First-principles data

Compound, Symmetry, System, Theory, Remark, Isotropic hyperfine coupling constant of ¹⁷⁷Hf [MHz], Axial part (A∥ − A_iso)/2 of the ¹⁷⁷Hf hyperfine tensor [MHz]
baddeleyite-type HfO2, -, "sulfur–tungsten complex (S_O–W_Hf), charge +1, spin 1/2, on the O site with 4 Hf at a mean 2.20 Å, about C1 symmetry, nucleus: Hf with 7 O at 2.03 to 2.25 Å, 3.27 Å from the atom with the most spin, mean of 2 alike", HSE06, hardly checked against measurements for such a metal; the isotropic part lacks core polarization, 9.18, 0.74
HfSiO4, I41/amd, "Mn on Hf's site, charge 0, spin 3/2, about C2v symmetry, nucleus: Hf with 8 O at 2.09 to 2.27 Å, 3.47 Å from the atom with the most spin, mean of 2 alike", DD-PBE0 on HSE06 geometries, hardly checked against measurements for such a metal; the isotropic part lacks core polarization, 2.41, 0.21
HfZrO4, Pc, "La on Hf's site next to Ta on Hf's site, polar orthorhombic phase, Hf and Zr in alternate (001) planes, charge -1, spin 1/2, about C1 symmetry, nucleus: Hf with 7 O at 2.04 to 2.27 Å, 5.11 Å from the atom with the most spin", PBEsol on HSE06 geometries, hardly checked against measurements for such a metal; the isotropic part lacks core polarization, 2.18, 0.05
beta-Ga2O3, C2/m, "hafnium–lithium complex (Hf_Ga–Li_Ga), charge 0, spin 1/2, on the Ga site with 6 O at a mean 2.00 Å and the Ga site with 6 O at a mean 2.00 Å, about C1 symmetry, nucleus: Hf with 6 O at 1.93 to 2.23 Å, part of the defect, 4.73 Å from the atom with the most spin", DD-PBE0 on HSE06 geometries, the isotropic part lacks core polarization, -0.12, 0.03